Simulation summary

Compound  Symmetry  Functional  Magnetization M [Bohr magnetons per atom]
Fe5 Ga2 Zn1  #139  r²SCAN  1.56
Cr1 Cs3 Se4  #39  r2SCAN+rVV10  0.12
GdY2Rh2PdTl3  Amm2  r²SCAN  0.80
Fe1 Ru1 Y1  #74  r²SCAN  0.91
TiTaV2Ge2  P4mm  r²SCAN  0.00
Cl7 Cs3 Sb1  #127  r2SCAN+rVV10  0.00
Ag2 Ba1 Cr1 Se4  #23  r2SCAN+rVV10  0.26
Li4 O8 Re3  #166  r²SCAN  0.00
Hf1 Sc3  #44  r²SCAN  0.33
K2 Se4 Sn1 U1  #10  r2SCAN+rVV10  0.00
Mg1 Mn2 Rh3  #123  r²SCAN  0.00
K2U2NpS6  C2/m  r2SCAN+rVV10  0.82
Ba2NiF6  I4/mmm  r2SCAN+U  0.00
Cr1 Pd1 V2  #123  r²SCAN  0.47
double perovskite Ca₂CrReO₆  -  r2SCAN+U  0.10
Al1 Cu2 Mg1 S4  #121  r²SCAN  0.12